We ran WC on MoAl₅ (space group P6₃22) and found that its DOS within ~0.4 eV of EF is 0.192 states/eV per atom.